{"compound": "a-In–Ga–Zn–O with cation ratio In:Ga:Zn = 3:1:2", "system": "O atom (of a hydroxyl; neighbours Ga at 1.89 Å (which has 4 O), In at 2.13 Å (5 O); H at 0.977 Å; 0.98 Å from the defect) at interstitial H (charge -1; as a hydroxyl; nearest metals Ga at 2.4 Å, In at 2.6 Å, In at 2.7 Å, Zn at 3.3 Å and In at 3.6 Å)", "method": "LAK ΔSCF on r²SCAN geometries", "remark": "a learned potential made the glass; it may ionize in a larger cell; metals trap two of the electrons, and in HSE06 such forms are almost never as stable as charge +1; without the cell's charged background, about 0.2 eV higher per unit of positive charge", "core-level O 1s binding-energy shift (relative to its element's mean in the defect-free film) [eV]": 1.63}
{"compound": "SiGe (F-43m) with N replacing 3.7% of the Si atoms (8.7×10²⁰ cm⁻³)", "system": "ordered alloy, periodic array of neutral dopants, at the undoped r2SCAN lattice, no spin-orbit coupling", "method": "TASK on r²SCAN geometries", "remark": "not checked against measurements; one dopant per cell can't show mixed charge states", "number of free carriers per dopant in the host's bands": 0.00}
{"compound": "single Ne atom on freestanding graphene with a pore formed by removing one C₆ ring and replacing the 6 edge atoms with N", "method": "transition-state theory on r²SCAN+rVV10", "remark": "not checked against measurements; rough, by a factor of ten or more; no tunnelling", "log10 of the rate of crossing the barrier through the sheet in s⁻¹ (per opening, from the gas at 1 bar, 25 °C)": 5.8, "log10 of the prefactor for crossing the barrier through the sheet in s⁻¹ (per opening, from the gas at 1 bar, 25 °C)": 6.5, "log10 of the rate of crossing the barrier through the sheet in s⁻¹ (per opening, from the gas at 1 bar, 400 °C)": 6.4, "log10 of the prefactor for crossing the barrier through the sheet in s⁻¹ (per opening, from the gas at 1 bar, 400 °C)": 6.7}
{"compound": "subsurface oxygen occupying an interstitial position in Cu(111)", "system": "2.0 O atoms/nm², most stable site up to 2.15 Å deep", "method": "r²SCAN+rVV10 on rescaled rev-vdW-DF2 geometries", "remark": "the same calculation in rev-vdW-DF2 missed its lab check on pure metals", "absorption energy (O taken from gaseous H2O minus H2, negative if exothermic) [eV]": 2.10, "energy relative to O on the surface [eV]": 1.51}
{"compound": "InGaZnO₄", "space_group": "P2/m", "system": "(F(O)–Fᵢ) defect complex, with its cations ordered, in its lowest form at each charge", "method": "r2SCAN", "remark": "not checked against measurements", "lowest principal value of the elastic dipole (positive if it expands the crystal) (charge 0) [eV]": 6.7, "middle principal value of the elastic dipole (positive if it expands the crystal) (charge 0) [eV]": 13.3, "highest principal value of the elastic dipole (positive if it expands the crystal) (charge 0) [eV]": 17.1}
{"compound": "gaseous Fe(OAc)2", "system": "name: bis(acetato)iron", "method": "ωB97X-D3(BJ)", "Fe-O distance (center to ligand) [Å]": 2.067, "smallest O-Fe-O angle [degrees]": 64, "largest O-Fe-O angle [degrees]": 136}
{"compound": "polar orthorhombic (Pca21) HfO₂ with In on 6.25% of the cation sites and compensating vacancies on 1.56% of the O sites", "system": "stress-free, one quasi-random Hf30In2O63 cell", "method": "r²SCAN+rVV10", "effective coordination number of In": 6.1, "mean bond length of In [Å]": 2.179, "effective coordination number of Hf": 6.7, "mean bond length of Hf [Å]": 2.129, "effective coordination number of O": 3.4, "mean bond length of O [Å]": 2.131}
{"compound": "SO₂ on unpassivated C54-TiSi₂(001)", "system": "coverage 0.64 per nm², intact", "method": "optB88-vdW", "remark": "not checked against measurements; the thin slab distorts; the surface is metastable, as it has a lower form; at best metastable, as a reacted form is lower in r2SCAN+rVV10", "adsorption energy (negative if bound) [eV]": -3.25}
{"compound": "the aqueous equilibrium [Co(H2O)6]³⁺ + CH2N5⁻ ⇌ [Co(CH2N5)(H2O)5]²⁺ + H2O", "system": "ligand, in any protonation state: 5-aminotetrazolate", "method": "PBE0-D3(BJ)/SMD//B3LYP-D4 with no outer waters", "remark": "the same calculation in ωB97M-V/SMD missed its lab check; the method's mean absolute error on like measurements is 8.8 log units; a ligand is largely a radical, so the oxidation state is only formal", "log10 of the binding constant at 25 °C": 31.2}
{"compound": "interstitial H in amorphous In-Ga-Zn oxide (In:Ga:Zn = 2:1:2)", "system": "161-atom sample no. 7", "method": "DD-PBE0 + transition-state theory with r²SCAN prefactors", "remark": "a learned potential made the glass; the activation energy is too high, to judge by measurements", "log10 of the defect's diffusivity in cm²/s (charge +1, at 100 °C)": -19.7, "log10 of the defect's diffusivity in cm²/s (charge +1, at 200 °C)": -15.7, "log10 of the defect's diffusivity in cm²/s (charge +1, at 300 °C)": -13.1, "log10 of the defect's diffusivity in cm²/s (charge +1, at 400 °C)": -11.2}
{"compound": "diamond cubic Si", "space_group": "Fd-3m", "system": "interstitial F next to interstitial O, charge 0, spin 1/2, about Cs symmetry, nucleus: Si with 4 Si at 2.34 to 2.36 Å, 5.39 Å from the atom with the most spin, mean of 2 alike", "method": "HSE06", "remark": "this charge is never the stable one; the isotropic part lacks core polarization", "isotropic ²⁹Si hyperfine coupling a [MHz]": -53.7, "axial ²⁹Si hyperfine coupling b (A∥ = a + 2b) [MHz]": -3.18}
{"compound": "bare TiN(100)", "system": "reaction [C6H13S]* + Ru(EtCp)2 → EtCp* + [C6H13S]Ru(EtCp) (Ru(EtCp)2 = bis(ethylcyclopentadienyl)ruthenium) at a full inhibitor layer of hexanethiol (bound by HexSH → C6H13S* + ½ H2; 5.6 per nm²), less one molecule per cell,, 1.78 nm² cell, gas at 10 Pa", "method": "transition-state theory on r²SCAN+rVV10", "remark": "not checked against measurements; from a constrained structure, not a true saddle; the final products' energy is unknown; with estimated vibrations", "log10 of the net rate per site in s⁻¹, ignoring competing reactions (150 °C)": -64.2, "log10 of the net rate per site in s⁻¹, ignoring competing reactions (250 °C)": -52.1, "log10 of the net rate per site in s⁻¹, ignoring competing reactions (350 °C)": -43.9}
{"compound": "clean (110) facet of W", "system": "reaction HfCp(NMe2)3 → C11H22HfN3* + H* (by C-H scission; HfCp(NMe2)3 = (cyclopentadienyl)tris(dimethylamido)hafnium) at a full inhibitor layer of trimethylamine (bound by NMe3 → C3H8N* + ½ H2; 3.4 per nm²), 1.48 nm² cell, gas at 10 Pa", "method": "transition-state theory on rev-vdW-DF2//r²SCAN+rVV10", "remark": "not checked against measurements; a product has no bond to the surface, and might desorb; the inhibitors move aside, over an unknown barrier; with estimated vibrations", "log10 of the reverse rate constant in s⁻¹ (250 °C)": 9.8}
{"compound": "uncovered (111) face of rhodium", "system": "B atom (bonded to 3 C, and to 3 Rh of the surface) of intact adsorbed BMe3, coverage 1.01 per nm²", "method": "r²SCAN ΔSCF on r²SCAN+rVV10 geometries", "remark": "not checked against measurements", "core-level B 1s binding-energy shift (relative to B bonded to 3 C in gaseous BMe3, after adding the adsorbate-free surface's work function) [eV]": -2.04, "initial-state part of the B 1s shift (relative to B bonded to 3 C in gaseous BMe3, after adding the adsorbate-free surface's work function) [eV]": 1.64, "final-state (screening) part of the B 1s shift (relative to B bonded to 3 C in gaseous BMe3, after adding the adsorbate-free surface's work function) [eV]": -3.68}
{"compound": "the gas-phase reaction GaMe2(NMe2) → GaMe2 + NMe2", "method": "PBE0-D3(BJ)", "remark": "not checked against measurements", "bond dissociation enthalpy at 298 K [kJ/mol]": 320.5, "reaction entropy at 298 K and 1 bar [J/(mol K)]": 191}
{"compound": "w-AlN", "system": "Ti(Al), in its lowest form at each charge", "method": "HSE06", "remark": "not checked against measurements", "change in formation energy at a hydrostatic volume change of -1.5% (charge 0) [meV]": 97, "change in formation energy at a hydrostatic volume change of +1.5% (charge 0) [meV]": -94, "change in formation energy at -2% biaxial strain in the (001) plane (charge 0) [meV]": 275, "change in formation energy at +2% biaxial strain in the (001) plane (charge 0) [meV]": -290, "change in formation energy at -1% strain under uniaxial stress along [100] in the most favourable orientation (charge 0) [meV]": 37, "change in formation energy at +1% strain under uniaxial stress along [100] in the most favourable orientation (charge 0) [meV]": -61}
{"compound": "CH₂* → CH* + H* on the Si-terminated tetragonal MoSi₂(112) surface", "method": "r²SCAN+rVV10//rev-vdW-DF2", "remark": "the same calculation in rev-vdW-DF2 missed its lab check", "activation barrier from the adsorbed reactant [eV]": 0.83}
{"compound": "SiH₂Cl₂ + HI → SiHCl₂I + H₂ (gas-phase protonolysis)", "method": "PBE0-D3(BJ)//ωB97X-D3(BJ)", "remark": "the same calculation in ωB97M-V missed its lab check on activation energies", "activation enthalpy at 298 K (from separated reactants, singlet path) [kJ/mol]": 135.7}
{"compound": "the aqueous equilibrium [CoCl(H2O)5]⁺ ⇌ [CoCl(OH)(H2O)3] + H2O + H⁺", "method": "r²SCAN-D4/SMD//B3LYP-D4 with no outer waters and a literature proton hydration energy", "remark": "the same calculation in ωB97M-V/SMD missed its lab check; the method's mean absolute error on like measurements is 4.0 log units", "pKa at 25 °C": 8.8}
{"compound": "Al₃Zr", "space_group": "I4/mmm", "system": "Hᵢ, D023 structure", "method": "RPBE", "remark": "not checked against measurements", "formation energy relative to that of H's most stable site (extreme Al-rich limit, where a native defect costs no energy) [eV]": 0.08, "formation energy relative to that of H's most stable site (extreme Zr-rich limit, where a native defect costs no energy) [eV]": 0.00, "formation energy relative to that of H's most stable site (chemical potentials midway between their two extremes) [eV]": 0.00}
{"compound": "Sc6Pb5", "space_group": "Ibam", "system": "r2SCAN structure, axes c < a < b", "method": "PBEsol + Boltzmann transport with a constant mean free path", "remark": "the same calculation in r2SCAN missed its lab check; a component's sign depends on the scattering that is assumed", "ordinary weak-field Hall coefficient at 295 K (negative if electron-like) (field along a) [×10⁻¹⁰ m³/C]": 8.14, "ordinary weak-field Hall coefficient at 295 K (negative if electron-like) (field along b) [×10⁻¹⁰ m³/C]": 16.1, "ordinary weak-field Hall coefficient at 295 K (negative if electron-like) (field along c) [×10⁻¹⁰ m³/C]": 2.99, "ordinary weak-field Hall coefficient at 295 K (negative if electron-like) (averaged over directions) [×10⁻¹⁰ m³/C]": 9.06}
{"compound": "monoclinic HfO₂", "space_group": "P2₁/c", "system": "(N(O)–N(O)) defect complex, charge +2, spin 1, on the O site with 3 Hf at a mean 2.08 Å and the O site with 3 Hf at a mean 2.08 Å, about C1 symmetry, nucleus: O with 4 Hf at 2.15 to 2.25 Å, 2.84 Å from the atom with the most spin", "method": "HSE06", "remark": "the sign means little, as η is near 1", "quadrupole coupling eQVzz/h of ¹⁷O [MHz]": -0.73, "field-gradient asymmetry η": 0.94}
{"compound": "loss of one H atom from adsorbed Ir(CH₂CHCH₂) to the Ir(111) surface, leaving Ir(CH₂CHCH)* and H*", "method": "RPBE//rev-vdW-DF2", "remark": "this method puts whole depositions too far uphill", "reaction energy (each species adsorbed separately) [eV]": 0.59}
{"compound": "Ti at the Mo/β-Si₃N₄ coincidence phase boundary, (110) plane of Mo against (0001) plane of β-Si₃N₄", "system": "substituting on the most open Mo site, one solute atom per 1.05 nm², matched at 15:2 surface cells, rotated by 19.5°, Si3N4 strained by 3.6% and 1.5%", "method": "r2SCAN", "remark": "not checked against measurements; an idealized interface, with no sites tried inside the Si3N4", "segregation energy from a substitutional site in bulk Mo (negative if bound) [eV]": -0.38}